Computed values

r2SCAN+rVV10 gives Br2Ca2Te(0001) surface [P-3m1] an ionization potential (IP) of 6.03 eV.